Task: estimate the rev-vdW-DF2 result for an ordered monolayer of the alcohol C10H5F17O (R-OH → RO* + H*, R = 1H,1H,2H,2H-perfluorodecyl, H* on a surface anion) on unmodified HfO<sub>2</sub>(-111) in the monoclinic phase (remark: this kind of calculation missed its lab check; at one density or more, protons moved, so the layer isn't quite the equation's product).
Answer: more stable of the coverages 2.29 and 3.44 by energy per molecule 2.29 molecules/nm²